an adatom of Se on free-standing monolayer 1T-HfSe2 by r²SCAN+rVV10 (remark: the carrier is lower when delocalised; one charge is never the lowest in HSE06 (negative U); such values missed their lab check) -> ε(-/0) − Ev 1.45 eV, Ec − ε(-/0) -0.50 eV, (0/-1) transition level referenced to vacuum -4.45 eV, ε(2-/-) − Ev 0.91 eV, Ec − ε(2-/-) 0.04 eV, (-1/-2) transition level referenced to vacuum -4.99 eV
the gas-phase dissociative ionization e⁻ + Co(MeCp)(CO) → Co(MeCp) + CO⁺ + 2 e⁻ by r²SCAN-D4//ωB97X-D3(BJ) (remark: not checked against measurements) -> Eth (thermochemical, 0 K) 16.50 eV
CuAl₂ [I4/mcm], bound N–vacancy pair, with the vacancy on the Al site,, N adjacent to 4 Al, relative to the vacancy-free host and N₂ gas, pure Al as reservoir for the removed Al by r²SCAN (remark: not checked against measurements) -> E_sol (no ZPE) -0.36 eV, ZPE-corrected solution energy -0.33 eV
bare RuAl(110), C atom (in C2CoNO3; bonded to O and Co, and to 2 Ru and Al of the surface) of reacted Co(CO)3(NO) (split into C2CoNO3 (on Al and Ru) and CO (on Ru)), coverage 1.00 per nm² by r²SCAN+rVV10 (remark: other products may be lower) -> internuclear distance of the carbon-oxygen bond 1.22 Å, internuclear distance of the carbon-cobalt bond 1.92 Å, shortest C–Ru bond length to the surface 1.97 Å, longest C–Ru bond length to the surface 2.44 Å, interatomic distance of the C-Al bond (adsorbate to substrate) 2.35 Å, height relative to the topmost heavy atom of the surface before adsorption 1.6 Å
a-WO₃ with 4.1 OH/nm² (W native oxide model), (cyclopentadienyl)trimethoxohafnium adsorbed, in-plane cell area 1.46 nm² by transition-state theory on r²SCAN+rVV10 (remark: not checked against measurements; a structure isn't fully relaxed; one patch of a glass that a learned potential made; the adsorbed molecule has a nearly broken bond) -> Arrhenius activation energy of molecular desorption at 250 °C 1.89 eV, log10(ν_des / s⁻¹) for desorption of the intact molecule at 250 °C 22.8, log10 of the rate coefficient for molecular desorption in s⁻¹ at 150 °C 0.3, log10 of the rate coefficient for molecular desorption in s⁻¹ at 250 °C 4.6, log10 of the rate coefficient for molecular desorption in s⁻¹ at 350 °C 7.5, log10 of the rate coefficient for molecular desorption in s⁻¹ at 450 °C 9.6
gaseous Zn(OH)(acac), name: (acetylacetonato)(hydroxo)zinc by ωB97M-V without VV10//ωB97X-D3(BJ) -> magnitude of the dipole moment 4.86 D
the gas-phase addition CrO2Cl2 + H2O → CrO(OH)2Cl2 by ωB97X-D3(BJ) -> molar reaction entropy ΔrS at T = 298 K and p = 1 bar -150.1 J/(mol K), ΔZPE of reaction 8.8 kJ/mol
wurtzite AlN with In on 41.7% of the cation sites, stress-free, one quasi-random Al28In20N48 cell, lowest unconstrained path found for polarization reversal in 48 formula units by HSE06 on r²SCAN+rVV10 geometries -> calculated bandgap (at the transition state) 2.5 eV
*CH₂N → *CH₂ + *N on the Co/Si-terminated CoSi(100) facet by optB88-vdW//rev-vdW-DF2 (remark: not checked against measurements) -> reaction energy for separately adsorbed reactants and products 0.38 eV
thermal ALD of Ru on Ru(101̄5) using Ru(p-cymene)(CHD) and H₂O, doses: 10 Pa for 2 s then 100 Pa for 10 s, with 5 s purges, chd: 1,3-cyclohexadiene, cymene: p-cymene by a mean-field microkinetic model on r²SCAN+rVV10//rev-vdW-DF2 (worse than guessing on published processes) (remark: this model missed its lab check; every site acts as a step edge in the model; the precursor already loosens a ligand as it lands; the model has no sink for the precursor's carbon, so any that stays limits growth; self-limited growth) -> net areal density of Ru atoms added per cycle at 300 °C 2.2 atoms/nm², net areal density of Ru atoms added per cycle at 400 °C 2.3 atoms/nm²
single H atom on free-standing single-layer 1H-WS₂ with a monovacancy in the upper S plane by rev-vdW-DF2 on r²SCAN+rVV10 geometries (remark: r2SCAN+rVV10 missed the one such barrier measured; partly strain, at r2SCAN+rVV10's lattice constant) -> barrier to pass through the sheet from where it lands (from above) 2.23 eV, barrier to pass through the sheet from where it lands (from below) 0.68 eV, energy of the penetration transition state with respect to the isolated atom -0.26 eV, energy relative to ½ H2 (at the transition state for passing through) 2.17 eV
*CH₂CH → *C₂H₂ + *H on CoSi₂(111) (Si-terminated) by harmonic transition-state theory on optB88-vdW//rev-vdW-DF2 (remark: the same calculation in rev-vdW-DF2 missed its lab check on barriers) -> lg(k_fwd/s⁻¹) at 200 °C 2.9, lg(k_fwd/s⁻¹) at 300 °C 4.7, lg(k_fwd/s⁻¹) at 400 °C 6.0, common logarithm of the rate constant of the back reaction in s⁻¹ per site, at 300 °C and unit coverages 3.3